Calculations on the trigonal Cu3Ag2Co(11-20) surface in P-3m1, no. 164 (8.0 Å thick film) with WC (remark: doubtful: it includes the strain energy of another functional's geometry) yield a surface energy of 1.38 J/m2.